First-principles data

Task: estimate the RPBE//rev-vdW-DF2 result for the splitting of surface-bound SiHCl$_{3}$ into surface-bound SiCl$_{3}$ and H on the Co/Si-terminated (100) face of CoSi already carrying 3.4 CH$_{2}$CHCH$_{2}$ adsorbates per square nanometer (surface cell area 1.17 nm²) (remark: the layer rearranges into a higher form than its reference, and a lower one may exist).
Answer: TS energy vs. gas-phase reactant 1.21 eV

Task: estimate the rev-vdW-DF2 result for the reaction Ir(CH2CHCHCH2)(Cp)* → Ir(Cp)* + CH2CHCHCH2* on Ir(111) precovered with 5.6 NH per nm² (surface cell area 1.61 nm²) (remark: this method missed its lab check on clean surfaces' barriers; the layer has a lower arrangement that the search missed; counts from the reactant's rearranged layer; the top may be too high, as its layer is in a higher form than the reactant's; the search may have missed a lower arrangement of the layer; DFT didn't follow the whole path).
Answer: TS energy vs. gas-phase reactant 1.40 eV

Q: What does rev-vdW-DF2 give for the reaction (CH3)3CNH2* → CH3C(CH2)(CH3)NH2* + H* on Ru(0001) precovered with 2.5 acac per nm² (1.59 nm² cell, acac: acetylacetonate) (remark: this method missed its lab check on clean surfaces' barriers; any barrier to entering the layer is left out)?
A: The TS energy vs. gas-phase reactant is -0.45 eV.

Task: estimate the rev-vdW-DF2 result for the reaction Mo(N(CH3)2)4* → Mo(CH3NCH2)(N(CH3)2)3* + H* on Si-terminated tetragonal MoSi2(112) precovered with 6.1 Cl per nm² (1.65 nm² cell) (remark: this method missed its lab check on clean surfaces' barriers; the surface itself rearranges; the layer rearranges into a higher form than its reference, and a lower one may exist; the search may have missed a lower arrangement of the layer; may include a further rebuilding of the surface; any barrier to entering the layer is left out).
Answer: TS energy vs. gas-phase reactant -0.66 eV

Q: What does RPBE//rev-vdW-DF2 give for the reaction Ni(tmeda)Cl2* → Ni(tmeda)Cl* + Cl* on Ni/Si-terminated NiSi(111) precovered with 5.2 CH3 per nm² (1.54 nm² cell, tmeda: tetramethylethylenediamine) (remark: DFT didn't follow the whole path; may be bound too weakly, as this method favours another spin)?
A: The TS energy vs. gas-phase reactant is 2.23 eV.

Q: What does rev-vdW-DF2 give for the reaction Rh(acac)(CO)2* → Rh(acac)(CO)* + CO* on Rh(211) precovered with 1.7 acac per nm² (1.78 nm² cell, acac: acetylacetonate) (remark: this method missed its lab check on clean surfaces' barriers; any barrier to entering the layer is left out)?
A: The TS energy vs. gas-phase reactant is -2.57 eV.

Q: What does r²SCAN+rVV10//rev-vdW-DF2 give for the reaction Mo(CH2CHCH2)Cp(CO)2* → MoCp(CO)2* + CH2CHCH2* on Mo(321) precovered with 6.6 CO per nm² (surface cell area 1.67 nm²) (remark: the same calculation in rev-vdW-DF2 missed its lab check on clean surfaces' barriers; the barrier may be far too high, as the path may not begin at the reactant's lowest pose; any barrier to entering the layer is left out; the saddle is mainly another motion than the bond's breaking)?
A: The TS energy vs. gas-phase reactant is -3.30 eV.

Task: estimate the r²SCAN+rVV10//rev-vdW-DF2 result for the dissociation of Si$_{3}$H$_{8}$* into SiH$_{3}$SiHSiH$_{3}$* and H* on the Si-terminated C54 TiSi$_{2}$(111) surface precovered with 15.4 F atoms/nm² (surface cell area 1.36 nm²) (remark: the same calculation in rev-vdW-DF2 missed its lab check on clean surfaces' barriers; the layer has a lower arrangement that the search missed; the surface itself rearranges; counts from the reactant's rearranged layer; the top may be too high, as its layer is in a higher form than the reactant's; may include a further rebuilding of the surface).
Answer: TS energy vs. gas-phase reactant 2.28 eV